Calculated properties

With PW91, we obtain for BiLa<sub>4</sub>Sb<sub>3</sub> (Pm-3m, #221) (remark: doubtful: it includes the strain energy of another functional's geometry) a LaSb–LaBi mixing energy (Fm-3m endmembers as reference) of 2.554 meV atom⁻¹.